Simulation summary

compound	space group	theory	result
CaAg2InF8	P2/m	r2SCAN	g(E<sub>F</sub>) 0.25 per eV per atom
Br4 Cs2 F2 U1	C2/m, no. 12	r2SCAN+U	U-site μ<sub>spin</sub> magnitude (incl. SOC) 1.50 Bohr magnetons; spin contribution to the total magnetic moment with SOC 1.90 μB per formula unit
Sr2ScSb2	Ibam	r2SCAN+rVV10	Sc–Sb nearest-neighbor distance 2.89 Å; Sr–Sb nearest-neighbor distance 3.32 Å
Na3Ni2FeO6	C2/m	r2SCAN with spin–orbit coupling	Ni orbital magnetic moment (spin quantization axis along b) 0.053 Bohr magnetons; Fe orbital magnetic moment (spin quantization axis along b) 0.015 Bohr magnetons; Ni orbital moment for magnetization along [1 0 0.15] 0.032 Bohr magnetons; Fe orbital moment for magnetization along [1 0 0.15] 0.013 Bohr magnetons